Computed values

(Al2O3)0.615(La2O3)0.22(TiO2)0.165 glass | r2SCAN+rVV10 (remark: a learned potential made the glass) | dens. 4.162 g cm⁻³ | tensile modulus 112 GPa | mean cationic coordination number ⟨CN⟩ 5.22 | mean bond length 2.061 Å | formation energy E_f -3.39 eV/atom
Sb18Se82 glass | r2SCAN+rVV10 (remark: a learned potential made the glass) | dens. 4.658 g cm⁻³ | tensile modulus 15.2 GPa | mean bond length 2.503 Å | formation energy E_f -0.0138 eV/atom
amorphous Sn64Al17Zn13Hf6 oxide | r2SCAN+rVV10 (remark: a learned potential made the glass) | dens. 6.317 g cm⁻³ | tensile modulus 134 GPa | mean cationic coordination number ⟨CN⟩ 5.59 | mean bond length 2.030 Å | formation energy E_f -2.08 eV/atom
Ni38Co30Fe20B12 glass | r2SCAN (remark: a learned potential made the glass) | dens. 8.346 g cm⁻³ | mean coordination number ⟨r⟩ 12.2 | mean bond length 2.452 Å | formation energy E_f 0.0277 eV/atom
amorphous In79Mg21 oxide | r2SCAN+rVV10 (remark: a learned potential made the glass) | dens. 6.319 g cm⁻³ | tensile modulus 118 GPa | mean cationic coordination number ⟨CN⟩ 5.44 | mean bond length 2.139 Å | formation energy E_f -1.97 eV/atom
(SiO2)0.75(B2O3)0.125(P2O5)0.125 glass | r2SCAN+rVV10 (remark: a learned potential made the glass) | dens. 2.179 g cm⁻³ | tensile modulus 43.9 GPa | mean cationic coordination number ⟨CN⟩ 3.83 | mean bond length 1.566 Å | formation energy E_f -2.72 eV/atom
(SiO2)0.734(Ta2O5)0.177(Y2O3)0.089 glass | a learned potential | dens. 4.032 g cm⁻³ | total atomic number density 66.27 atoms/nm³ | mean cationic coordination number 4.695
(TiO2)0.674(SrO)0.29(Y2O3)0.036 glass | r2SCAN+rVV10 (remark: a learned potential made the glass) | dens. 4.125 g cm⁻³ | tensile modulus 89.0 GPa | mean cationic coordination number ⟨CN⟩ 6.03 | mean bond length 2.196 Å | formation energy E_f -3.41 eV/atom
amorphous Ge30As29Te29Se12 | r2SCAN+rVV10 (remark: a learned potential made the glass) | dens. 5.036 g cm⁻³ | tensile modulus 23.2 GPa | mean coordination number ⟨r⟩ 2.91 | mean bond length 2.547 Å | formation energy E_f 0.0351 eV/atom
(ZnO)0.718(Ga2O3)0.282 glass | r2SCAN+rVV10 (remark: a learned potential made the glass) | dens. 5.363 g cm⁻³ | tensile modulus 96.5 GPa | mean cationic coordination number ⟨CN⟩ 4.32 | mean bond length 1.937 Å | formation energy E_f -1.78 eV/atom
Co50Fe23W13B14 glass | r2SCAN (remark: a learned potential made the glass) | dens. 10.19 g cm⁻³ | mean coordination number ⟨r⟩ 12.2 | mean bond length 2.502 Å | formation energy E_f 0.122 eV/atom
amorphous Al51Si49 oxynitride with 11% N | a learned potential | dens. 2.634 g cm⁻³ | total atomic number density 78.50 atoms/nm³ | mean cationic coordination number 4.166
amorphous As27Se42S31 | r2SCAN+rVV10 (remark: a learned potential made the glass) | dens. 3.702 g cm⁻³ | tensile modulus 14.1 GPa | mean coordination number ⟨r⟩ 2.27 | mean bond length 2.327 Å | formation energy E_f 0.00348 eV/atom
As30Te20Se50 glass (at.%) | r2SCAN+rVV10 (remark: a learned potential made the glass) | dens. 4.723 g cm⁻³ | tensile modulus 16.1 GPa | mean coordination number ⟨r⟩ 2.34 | mean bond length 2.496 Å | formation energy E_f 0.00759 eV/atom
(HfO2)0.703(Al2O3)0.099(ZrO2)0.132(SiO2)0.066 glass | r2SCAN+rVV10 (remark: a learned potential made the glass) | dens. 7.737 g cm⁻³ | tensile modulus 150 GPa | mean cationic coordination number ⟨CN⟩ 6.02 | mean bond length 2.054 Å | formation energy E_f -3.59 eV/atom
(SiO2)0.701(B2O3)0.149(MgO)0.149 glass | r2SCAN+rVV10 (remark: a learned potential made the glass) | dens. 2.197 g cm⁻³ | tensile modulus 54.1 GPa | mean cationic coordination number ⟨CN⟩ 3.80 | mean bond length 1.630 Å | formation energy E_f -2.85 eV/atom